DFT results

Compound; Symmetry; Case; Functional; Remark; Result; expt.
KPrS2 (potassium praseodymium sulfide); R-3m; +1.6% biaxial strain in the (0001) plane, other dimensions held; DFT-PBEsol; doubtful: the cell may not be fully relaxed; "mean nearest-neighbour distance 2.933 Å; minimum first-shell distance around S 2.833 Å; maximum distance from S to its first-shell neighbors 2.833 Å"; -
intermetallic Ta5Mo3; P4/mmm; -; PBEsol+DMFT; -; "maximum long-time d-shell magnetic moment in the paramagnetic phase 0.085 μB; max. d-shell μ_inst 1.718 μB; quasiparticle mass enhancement 1/Z 1.049"; -
BiTaO4; Cmc21; -; DFT (r2SCAN); -; "cell parameter a 3.929 Å; cell parameter along the b axis 15.16 Å; c 5.608 Å; mass density 9.025 g/cm^3; mean nearest-neighbour distance 2.018 Å"; BiTaO4 (phase not stated): density 9.149 g/cm³ (from XRD lattice parameters)
CoAl3; P63/mmc; +0.75% uniaxial strain along [0001]; DFT-PBEsol; -; mean atomic volume 14 Å³/atom; -
Ta3Si5C8; P3m1; -; MACE-MPA-0 (machine-learned potential); without LO-TO splitting; ω_max(Γ) 741 cm^-1; -
beta-CuCNS; R3m; +0.8% uniaxial strain along [11-20]; HSE06+BSE; -; "exciton binding energy (lowest direct state) 0.419 eV; photon energy of the first optically allowed exciton resonance 3.252 eV; BSE refractive index at 589 nm 2.321"; -
Rb2NiCl5 (rubidium nickel chloride); I4mm; -; DFT (r2SCAN); -; computed band gap 0.8 eV; -
CdZnSnSe4; I-4; -; DFT (r2SCAN); -; electron effective mass 0.15 m_e; -